DFT results

- Y2PTe (P6_3/mmc, hexagonal), (11-20) surface, 8.1-Å-thick slab: DFT-LDA work function Φ 3.81 eV
- HfTa4Nb5 (P4/mmm, tetragonal), (101) surface, 9.7-Å-thick slab: r2SCAN+D3(BJ)-ATM+SOC work function Φ 3.71 eV
- NiNbP2 (P6_3/mmc, hexagonal), (10-10) surface, 11.6-Å-thick slab: hybrid DFT (HSE06) work function Φ 5.05 eV
- Hf10Ga6C (P-31m, trigonal), (10-11) surface, 8.7-Å-thick slab: hybrid DFT (HSE06) work function Φ 3.55 eV
- La4YGa5 (P4/mmm, tetragonal), (101) surface, 10.8-Å-thick slab: DFT (PBEsol) work function Φ 3.26 eV
- AgInSn3 (C2/m, monoclinic), (100) surface, 9.2-Å-thick slab: hybrid DFT (HSE06) work function Φ 3.91 eV
- MoCu (P4/mmm), (110) surface, 5.4 Å film: HISS work function Φ 3.95 eV
- LaRuSn3 (I4mm, tetragonal), (100) surface, 7.1-Å-thick slab: DFT-LDA work function Φ 4.29 eV
- MgScAu2Si2 (P-6m2, hexagonal), (11-20) surface, 8.4-Å-thick slab: optB88-vdW work function Φ 4.55 eV
- La2AuCu, film with its surfaces parallel to the (110) planes, ≈8-Å-thick layer with the outermost Au substituted by Pt, indices in the ordered crystal's lattice basis: mBEEF work function Φ 2.97 eV
- RuRhPtAl3 (Amm2), (010) surface, 8.3 Å film: DFT-LDA work function Φ 4.93 eV
- In2BiO5 (C2/c, monoclinic), (100) surface, 10.3-Å-thick slab: PBEsol+D3(BJ) (remark: doubtful: the cell's symmetry or starting geometry may have kept it from a lower structure) work function Φ 5.61 eV
- Ti3Ta2Ru4Co (P4mm), (110) surface, 6.4 Å film: DFT (r2SCAN) work function Φ 4.58 eV
- CaCoPdGe2 (I-4m2, tetragonal), (100) surface, 6.1-Å-thick slab: DFT (PBEsol) work function Φ 4.07 eV
- ordered Zr0.5Ti0.5B2 (P6/mmm, hexagonal), (11-20) surface, 6.2-Å-thick slab: DFT (PBEsol) work function Φ 4.30 eV
- YScAgCu (F-43m), (110) surface, 4.8 Å film: DFT (r2SCAN) work function Φ 3.28 eV